DFT results

HfPt7 (I4/mmm) was studied in vdW-DF3-opt2 (remark: doubtful: it includes the strain energy of another functional's geometry), where its energy of formation equals -0.6 eV/atom.

La6InGe2 (P-62m) was studied in r2SCAN, where its lattice constant a equals 8.398 Å, its lattice constant c equals 4.565 Å, its density equals 6.513 g/cm³, its mean distance to the nearest neighbour equals 3.167 Å and its mean distance from Ge to its 9 nearest neighbours equals 3.269 Å.

Within PBEsol, Sc5PBi3As (Imm2) is found to have a calculated band gap of 0.0 eV.

Within PET-MAD-S 1.6 (machine-learned potential), a neutral Mg interstitial in MgZn3Se3Te (P3m1) (32-atom cell, from the pure elements) is found to have a defect formation energy of 1.0 eV.

A (100)-oriented slab of Hf2IrCo2 (about 10 Å thick, orientation given in the ordered crystal's axes, with iron in place of the outermost cobalt) was studied in HSEsol, where its calculated band gap equals 0.0 eV.

Within HISS, a neutral C vacancy (next to 6 Hf) in HfNbCSn (P-3m1) (32-atom cell) is found to have a density of states within about 0.4 eV of the Fermi level of 0.346 states/eV per atom.

Within PBE0, BaAl2Se2Te2 (Cccm) is found to have a calculated widest gap near the Fermi level of 3.634 eV and a calculated gap between filled and empty levels of 3.634 eV.

The Cd_Mg defect (site 3 of 3) in Mg5In6Ga (Immm) (doped with 6.67% cadmium) was studied in vdW-DF-cx, where its density of states within about 0.4 eV of the Fermi level equals 0.391 states/eV per atom.

The neutral Vac_Co defect (9-fold site) in Hf3Co3Ga (Cmcm) (42-atom supercell, referenced to the pure elements) was studied in vdW-DF2 (remark: doubtful: it includes the strain energy of another functional's geometry), where its defect formation energy equals 1.6 eV.

Sc6Au5Ga (Cmmm) was studied in r2SCAN, where its energy of formation equals -0.8 eV/atom.

Within rev-vdW-DF2, the neutral Vac_La defect in La3Pd2Ag (R-3c) (24-atom supercell, referenced to the pure elements) (remark: doubtful: it includes the strain energy of another functional's geometry) is found to have a defect formation energy of 2.5 eV.

CeRhPb (P-62m) was studied in HSE06, where its net moment equals 0.3 μB/atom.

Within PET-OMat-S (machine-learned potential), the neutral Vac_Ni defect (next to 3 Ge) in La2Ni2GeSi (P-6m2) (24-atom supercell, referenced to the pure elements) is found to have a defect formation energy of 0.9 eV.

PdSbF6 (Fm-3m) was studied in r²SCAN+SOC, where its volume equals 19 Å³/atom.

A sheet of InGa5Se5S (Cm) (1 layer) was studied in r²SCAN+D3(BJ)-ATM, where its mean electron mass equals 0.19 m_e.

Sc4Zn3Si (R-3m) was studied in PBEsol, where its calculated band gap equals 0.0 eV.